Simulation summary

With LDA, we obtain for lithium silver lutetium selenide (Li<sub>3</sub>AgLu<sub>4</sub>Se<sub>8</sub>) (P-3m1) a formation energy of -1.5 eV per atom.

With GGA-PBEsol, we obtain for ZrV2N (P4/nmm) a formation energy of -1.0 eV per atom.

Calculations on GeSi7C2 (Cm) with r²SCAN yield a formation energy of 0.2 eV per atom.

With r2SCAN+D3(BJ)-ATM, we obtain for ordered In<sub>0.875</sub>Al<sub>0.125</sub>Sb (Amm2) (remark: doubtful: it includes the strain energy of another functional's geometry) a formation energy of -0.2 eV per atom.

With rVV10, we obtain for NbW<sub>3</sub>Se<sub>5</sub>Te<sub>3</sub> (P3m1) a formation energy of -0.3 eV per atom.

With HSE06, we obtain for InAl<sub>5</sub>As<sub>5</sub>Sb (Cm) (remark: doubtful: it includes the strain energy of another functional's geometry) a formation energy of -0.5 eV per atom.

Calculations on In2Al2NSb3 (Pmm2) with WC (remark: doubtful: it includes the strain energy of another functional's geometry) yield a formation energy of -0.1 eV per atom.

With HSE06, we obtain for gold manganese antimonide (Au<sub>5</sub>Mn<sub>2</sub>Sb) (I4/mmm) (remark: doubtful: it includes the strain energy of another functional's geometry) a formation energy of -0.2 eV per atom.

Calculations on sodium silver gallium selenide (NaAgGa<sub>2</sub>Se<sub>4</sub>) (I-42m) with HSE06 yield a formation energy of -0.7 eV per atom.

With PET-OMat-S (machine-learned potential), we obtain for NaAg<sub>2</sub>GeSi (I4mm) a formation energy of 0.0 eV per atom.

With r²SCAN, we obtain for cadmium tin telluride (CdSn<sub>3</sub>Te<sub>4</sub>) (R-3m) a formation energy of -0.3 eV per atom.

With MACE-MPA-0 (machine-learned potential), we obtain for Ba<sub>3</sub>SSe<sub>2</sub> (P-3m1) a formation energy of -2.1 eV per atom.